| formula | functional | remark | exchange-mechanism migration barrier of the adatom at the surface [eV] |
|---|---|---|---|
| a single W adatom on Cu(100) with Cr in a quarter of its top layer | GGA-PBEsol | not checked against measurements; a lower route may have been missed; the adatom is metastable, as it's lower once it enters or rearranges the surface; functionals disagree on its spin; the added element's arrangement is assumed | 0.689 |